{"compound": "elementary step cyclo[C(CC)CHCHC(CH2)CHCH]* + O* -> cyclo[C(CC)CHCHC(CH)CHCH]* + OH* on the Ru(0001) surface", "method": "optB88-vdW//rev-vdW-DF2", "remark": "the same calculation in rev-vdW-DF2 missed its lab check", "activation barrier from the separately adsorbed reactants [eV]": 1.70}
{"compound": "step BF* + H* → HF* + B* on the (321) facet of Mo", "method": "optB88-vdW//rev-vdW-DF2", "remark": "the same calculation in rev-vdW-DF2 missed its lab check; only an estimate, as no saddle converged", "activation barrier from the separately adsorbed reactants [eV]": 1.74}